Compound; Symmetry; Method; Result
triclinic PtGe2; P-1; DFT (r2SCAN); "mean Bader basin volume (Pt) 21.2 Å³; mean Bader basin volume (Ge) 16.3 Å³"
orthorhombic RbCdZrF7; Cmcm; DFT (r2SCAN); "mean Bader basin volume (Rb) 26.8 Å³; mean Bader basin volume (Cd) 13.6 Å³; mean Bader basin volume (Zr) 9.5 Å³; mean Bader basin volume (F) 15.4 Å³"
monoclinic C14H10CuN6O4; Cc; r2SCAN+rVV10; "mean Bader basin volume (Cu) 9.4 Å³; mean Bader basin volume (C) 10.3 Å³; mean Bader basin volume (O) 15.7 Å³; mean Bader basin volume (N) 12.5 Å³; mean Bader basin volume (H) 5.5 Å³"
cubic RhIrCuSn; F-43m; DFT (r2SCAN); "mean Bader basin volume (Rh) 15.9 Å³; mean Bader basin volume (Ir) 18.6 Å³; mean Bader basin volume (Cu) 10.6 Å³; mean Bader basin volume (Sn) 13.7 Å³"
trigonal LiNpI6; P-31m; r2SCAN+rVV10; "mean Bader basin volume (Li) 4.0 Å³; mean Bader basin volume (Np) 20.3 Å³; mean Bader basin volume (I) 48.3 Å³"
monoclinic Na2CrH2F8; C2/m; r2SCAN+U; "mean Bader basin volume (Na) 8.1 Å³; mean Bader basin volume (Cr) 6.4 Å³; mean Bader basin volume (H) 0.9 Å³; mean Bader basin volume (F) 14.6 Å³"
MoSi2; Pnma; DFT (r2SCAN); "mean Bader basin volume (Mo) 14.8 Å³; mean Bader basin volume (Si) 13.7 Å³"
hexagonal CaNiZn; P6_3/mmc; DFT (r2SCAN); "mean Bader basin volume (Ca) 14.2 Å³; mean Bader basin volume (Ni) 22.8 Å³; mean Bader basin volume (Zn) 21.6 Å³"
monoclinic RbTl2WF6; C2/m; r2SCAN+U; "mean Bader basin volume (Rb) 25.3 Å³; mean Bader basin volume (Tl) 31.0 Å³; mean Bader basin volume (W) 13.8 Å³; mean Bader basin volume (F) 15.6 Å³"
orthorhombic V12GaSn3; Pmmm; DFT (r2SCAN); "mean Bader basin volume (V) 13.1 Å³; mean Bader basin volume (Ga) 18.6 Å³; mean Bader basin volume (Sn) 22.9 Å³"
monoclinic C13H9ClFNO; Cc; r2SCAN+rVV10; "mean Bader basin volume (C) 10.6 Å³; mean Bader basin volume (H) 6.3 Å³; mean Bader basin volume (O) 17.5 Å³; mean Bader basin volume (N) 14.0 Å³; mean Bader basin volume (Cl) 26.8 Å³; mean Bader basin volume (F) 16.5 Å³"
BaAuSnTe3; P21/m; r2SCAN+rVV10; "mean Bader basin volume (Ba) 28.6 Å³; mean Bader basin volume (Au) 23.7 Å³; mean Bader basin volume (Sn) 23.3 Å³; mean Bader basin volume (Te) 41.4 Å³"
monazite-type CaSeO4; P21/c; DFT (r2SCAN); "mean Bader basin volume (Ca) 12.0 Å³; mean Bader basin volume (Se) 7.9 Å³; mean Bader basin volume (O) 14.7 Å³"
orthorhombic Zr2MnIn; Pmma; DFT (r2SCAN); "mean Bader basin volume (Zr) 18.2 Å³; mean Bader basin volume (Mn) 19.8 Å³; mean Bader basin volume (In) 26.6 Å³"
monoclinic NaBaFe2F9; P2_1/c; r2SCAN+U; "mean Bader basin volume (Na) 8.9 Å³; mean Bader basin volume (Ba) 23.6 Å³; mean Bader basin volume (Fe) 7.2 Å³; mean Bader basin volume (F) 14.2 Å³"
tetragonal Zr4NbAl3; P4/mmm; DFT (r2SCAN); "mean Bader basin volume (Zr) 17.5 Å³; mean Bader basin volume (Nb) 22.5 Å³; mean Bader basin volume (Al) 21.3 Å³"
triclinic CoMoO3(SeO3)·H2O; P-1; r2SCAN+U; "mean Bader basin volume (Co) 9.3 Å³; mean Bader basin volume (Mo) 9.1 Å³; mean Bader basin volume (H) 1.6 Å³; mean Bader basin volume (Se) 15.0 Å³; mean Bader basin volume (O) 14.2 Å³"
tetragonal MnPd4Au4; I4/mmm; DFT (r2SCAN); "mean Bader basin volume (Mn) 10.8 Å³; mean Bader basin volume (Pd) 15.7 Å³; mean Bader basin volume (Au) 17.7 Å³"
LaMnO3; Pm-3m; r2SCAN+U; "mean Bader basin volume (La) 17.9 Å³; mean Bader basin volume (Mn) 7.0 Å³; mean Bader basin volume (O) 11.6 Å³"
Mg2Zr2Zn15; R-3m; DFT (r2SCAN); "mean Bader basin volume (Mg) 5.9 Å³; mean Bader basin volume (Zr) 17.7 Å³; mean Bader basin volume (Zn) 16.1 Å³"
hexagonal Ti3Fe2Ga3; P-62m; DFT (r2SCAN); "mean Bader basin volume (Ti) 10.5 Å³; mean Bader basin volume (Fe) 15.8 Å³; mean Bader basin volume (Ga) 18.1 Å³"
Si(NH3)2F4·2NH3; Cmce; r2SCAN+rVV10; "mean Bader basin volume (Si) 2.5 Å³; mean Bader basin volume (N) 17.3 Å³; mean Bader basin volume (H) 3.3 Å³; mean Bader basin volume (F) 15.0 Å³"
monoclinic ZrTi2NiPd3As4; Pm; DFT (r2SCAN); "mean Bader basin volume (Zr) 13.5 Å³; mean Bader basin volume (Ti) 10.7 Å³; mean Bader basin volume (Ni) 13.3 Å³; mean Bader basin volume (Pd) 17.6 Å³; mean Bader basin volume (As) 20.5 Å³"
β-Zn3(PO4)2; -; DFT (r2SCAN); "mean Bader basin volume (Zn) 10.0 Å³; mean Bader basin volume (P) 2.8 Å³; mean Bader basin volume (O) 14.5 Å³"
tetragonal SrAg2Sb2; I4/mmm; r2SCAN+rVV10; "mean Bader basin volume (Sr) 21.0 Å³; mean Bader basin volume (Ag) 22.4 Å³; mean Bader basin volume (Sb) 32.3 Å³"
orthorhombic CsLiNp2Te4; Cmcm; r2SCAN+rVV10; "mean Bader basin volume (Cs) 37.9 Å³; mean Bader basin volume (Li) 3.8 Å³; mean Bader basin volume (Np) 24.5 Å³; mean Bader basin volume (Te) 48.7 Å³"
orthorhombic YWB4; Pbam; DFT (r2SCAN); "mean Bader basin volume (Y) 12.8 Å³; mean Bader basin volume (W) 13.9 Å³; mean Bader basin volume (B) 9.2 Å³"
MoMnRhSi; F-43m; DFT (r2SCAN); "mean Bader basin volume (Mo) 14.7 Å³; mean Bader basin volume (Mn) 10.0 Å³; mean Bader basin volume (Rh) 16.3 Å³; mean Bader basin volume (Si) 12.5 Å³"
monoclinic C4H12AgCsN2O8S4; C2/c; r2SCAN+rVV10; mean Bader basin volume (S) 5.6 Å³
Ag3PuF8; C2/m; r2SCAN+U; "mean Bader basin volume (Ag) 17.3 Å³; mean Bader basin volume (Pu) 15.3 Å³; mean Bader basin volume (F) 13.1 Å³"
trigonal NaCaBiBr6; P-31c; r2SCAN+rVV10; "mean Bader basin volume (Na) 10.0 Å³; mean Bader basin volume (Ca) 13.6 Å³; mean Bader basin volume (Bi) 21.8 Å³; mean Bader basin volume (Br) 40.8 Å³"
Rh3PtIn4; I4/mmm; DFT (r2SCAN); "mean Bader basin volume (Rh) 18.1 Å³; mean Bader basin volume (Pt) 20.5 Å³; mean Bader basin volume (In) 14.8 Å³"